Simulation summary

According to r2SCAN+rVV10, a single bismuth atom on free-standing graphene with a V2(555-777) defect (adsorbed state, relaxed) (remark: the spin state depends on the k-mesh) has an atomic moment of bismuth by Hirshfeld analysis of 1.74 μ_B and a M_tot of 1.99 μ_B.